Simulation summary

When an In atom (bonded to 6 O at 2.07 to 2.46 Å) (the higher in coupling of 2 such) in non-crystalline In–Ga–Zn oxide with [In]:[Ga]:[Zn] = 10:1:1 (defect-free, quenched sample 7) is calculated with r2SCAN with semicore states (remark: such values missed their lab check, which had only other elements; a learned potential made the glass), the quadrupole coupling C_Q of ¹¹⁵In is -287 MHz. We ran HSE06 on r2SCAN geometries on an In atom (bonded to 6 O; 3.86 Å from the defect) at an O vacancy (charge +2; the missing O was bonded to 4 In; nearest metals In at 2.1 Å, In at 2.3 Å, In at 2.5 Å, In at 2.6 Å and In at 3.3 Å) in amorphous In-Zn oxide (In:Zn = 2:1) (remark: such values missed their lab check, which had only other elements; a learned potential made the glass; the sign means little, as η is near 1) and found that its quadrupole coupling C_Q of ¹¹⁵In is 204 MHz. When an In atom (bonded to 6 O; 3.99 Å from the defect) at an O vacancy (charge +2; the missing O was bonded to 3 In and 1 Ga; nearest metals In at 2.1 Å, Ga at 2.2 Å, In at 2.3 Å, In at 2.6 Å and Ga at 3.4 Å) in a-In-Ga-O (cation ratio In:Ga = 1:1) is calculated with HSE06 on r2SCAN geometries (remark: such values missed their lab check, which had only other elements; a learned potential made the glass), the quadrupole coupling C_Q of ¹¹⁵In is 298 MHz. We ran LAK on r2SCAN geometries on an In atom (bonded to 5 O and 1 H; to 6 O without the defect; 2.16 Å from the defect) at an O vacancy holding one H (charge +1; as H on metal; the missing O was bonded to 2 In and 2 Ga; nearest metals Ga at 2.0 Å, In at 2.0 Å, In at 2.2 Å, Ga at 2.5 Å and Ga at 3.7 Å) in a-In-Ga-O (cation ratio In:Ga = 2:1) (remark: such values missed their lab check, which had only other elements; a learned potential made the glass) and found that its quadrupole coupling C_Q of ¹¹⁵In is -184 MHz.